Simulation summary

At the DFT-r2SCAN level, YScZr4V6N6 in Pmm2 shows an E_form of -1.32 eV/atom.
According to DFT-HSE06, HfGe(PO4)2 in No. 5 has a calculated energy band gap of 5.03 eV.
According to DFT-r2SCAN, Ti2FeNi in Fm-3m has an average volume per atom of 13.3 A^3/atom.
According to DFT-r2SCAN, the (110) facet of Zr4BN in No. 91 has a surface energy of 1.77 J/m2.
At the DFT-r2SCAN level, Au2As3 in No. 12 shows a mass density of 9.13 g/cc, an energy above the lowest-energy combination of other phases of -14 meV per atom and an E_coh of 3.14 eV/atom.
At the DFT-r2SCAN level, K8Na7MoC16 in Pm shows a mass density of 2.15 g/cc, an energy above the lowest-energy combination of other phases of 243 meV per atom and an E_coh of 4.23 eV/atom.
According to r²SCAN, initial state alone, Zr5CN4 in No. 194 (element: N) has a site-averaged N 1s BE (initial-state approximation) of 397.16 eV and a range of initial-state N 1s binding energies across sites of 0.17 eV.
At the r²SCAN+rVV10 level, the (010) surface of CsGaC9Te2 in P2/m shows a surface energy of 0.08 J/m2.
At the DFT-r2SCAN level, NdPdGa in No. 62 (remark: 4f levels left out) shows a calculated energy band gap of 0.00 eV.
At the r²SCAN+rVV10 level, TlInTeO6 in No. 65 shows an average volume per atom of 12.8 A^3/atom.
According to DFT-r2SCAN, LaRuAl4Si2 in No. 123 has a G-modulus of 58 GPa and a Young's modulus of elasticity of 148 GPa.
According to DFT-r2SCAN, Tc3NiPd2 in No. 194 has a G-modulus of 102 GPa and a Young's modulus of elasticity of 270 GPa.
At the HSE06+D3 level, W3O8(SO4) in No. 1 shows an E_form of -1.81 eV/atom.
At the DFT-PBEsol level, Ti4Pt2B9 in P3m1 shows an average volume per atom of 9.3 A^3/atom.
At the r²SCAN+U+rVV10 level, the (11-20) surface of CuSiO3 in P-62m shows a surface energy of 0.28 J/m2.
According to r²SCAN+rVV10, Ba2Ir in No. 194 has a sliding energy barrier of 0.43 meV Å⁻² and an interlayer slip barrier (harder-to-shear interface if there are two) of 0.43 meV Å⁻².